Computed values

According to vdW-DF-cx, a (11-20)-oriented surface of Y-In-Sn compound YInSn (P3m1) (film 4.6 angstroms in thickness) has a WF of 4.0 eV. According to HSE06, the point defect Mo_{Nb} in NbLaNaKO5 (P4/nmm) (on 1 of 4 sublattice sites) has a substitutional energy of 3.1 eV. According to r2SCAN+SOC, BaAg2Ge2 (I4/mmm) has an electronic density of states near the Fermi level (within about 0.2 eV) of 0.353 states/eV per atom. At the r²SCAN level, SnLu4GeTe2 (I-4) shows a CBM effective mass of 0.95 mₑ. At the HSE06 level, a neutral Cu-on-As antisite (4-fold site) in Ca2AgCu4As3 (P-4m2) (30-atom cell) shows an electronic density of states near the Fermi level (within about 0.4 eV) of 0.204 states/eV per atom. At the PBEsol level, a (100)-oriented surface of TaB2 (tantalum boride) (I4_1/amd) (film 4.8 angstroms in thickness) shows an electronic density of states near the Fermi level (within about 0.2 eV) of 0.420 states/eV per atom. According to LDA, a (001)-oriented surface of Sc2Te3 (scandium telluride) (Fddd) (film 6.1 angstroms in thickness) has a VBM depth below vacuum of 5.1 eV. According to r²SCAN, the point defect V_{Cu} (q = 0) (12-fold site) in Ag-Cu compound Ag2Cu (P-3m1) (supercell size: 36 atoms, chemical potential limit: Cu-rich) has an energy of formation of 0.8 eV. According to PBEsol, the point defect V_{La} (q = 0) (6-fold site) in Rh2La3C2N3 (I4/mmm) (supercell size: 50 atoms, reference: pure elements) has an energy of formation of 4.0 eV. At the r²SCAN level, the point defect N_{C} in InNb4C2Se (P-6m2) (12.5% N-doped) shows an electronic density of states near the Fermi level (within about 0.4 eV) of 0.441 states/eV per atom. At the LDA level, the Pu-Zn-Pd compound PuZnPd (Imma) (remark: doubtful: it includes the strain energy of another functional's geometry) shows a formation energy from the elements of -0.4 eV per atom. At the PBEsol level, KTl (P63/mmc) shows a formation energy from the elements of -0.1 eV per atom. In experiments on KTl (Cmce), the formation enthalpy is -13.5 kcal/mol (298 K). At the PBEsol level, a (100)-oriented surface of V2O3 (vanadium oxide) (C2/m) (film 9.9 angstroms in thickness) shows a WF of 5.0 eV. As measured, V2O3 (R-3c) has a work function of 4.9 eV (photoemission spectroscopy). At the r²SCAN level, ZnHg3Se2Te2 (Pm) shows a lattice parameter a of 7.678 Å, a b lattice parameter of 4.402 Å and a cell length c of 7.713 Å. According to PBEsol, an Al2In3P2As3(100) slab (Imm2) (film 6.2 angstroms in thickness) has a VBM depth below vacuum of 5.1 eV. According to SCAN, the Yb-Pd-Ir compound YbPdIr (Imma) (remark: 4f levels left out) has a calculated E_gap of 0.0 eV. At the PBEsol level, the (100) surface of Pd3Zn2O8 (C2/m) (9.4 Å film) shows an electron affinity χ of 5.5 eV. At the HSE06 level, the Nb-Mo compound Nb11Mo (Cmmm) shows a calculated E_gap of 0.0 eV. At the MACE-MPA-0 (machine-learned potential) level, a (110)-oriented surface of Ti-In compound Ti5In4 (I4/mmm) (film 21.4 angstroms in thickness) shows a surface formation energy of 1.2 J m⁻². According to PET-MAD-S 1.6 (machine-learned potential), a CdMgSeTe(010) slab (Cc) (film 17.6 angstroms in thickness) has a surface formation energy of 0.4 J m⁻². At the r2SCAN+SOC level, a (100)-oriented surface of Sr-Pt-Ag-Ga compound SrPtAgGa2 (P4/nmm) (film 6.6 angstroms in thickness) shows a WF of 3.7 eV. According to SevenNet-l3i5 (machine-learned potential), the (100) surface of AuCu2NiSn2 (C2/m) (13.0 Å film) has a surface formation energy of 0.5 J m⁻². At the PBEsol level, the point defect Lu_{Ba} in BaSiO3 (P2_12_12_1) (25% Lu-doped) shows a calculated maximum gap around the Fermi energy of 3.548 eV and a calculated gap between the highest occupied and lowest unoccupied levels of 0.000 eV. According to r2SCAN+rVV10, the point defect Cl_{At} (q = 0) in PbCs2Cl2At2 (I4/mmm) (supercell size: 35 atoms, reference: pure elements) (remark: doubtful: it includes the strain energy of another functional's geometry) has an energy of formation of -0.7 eV.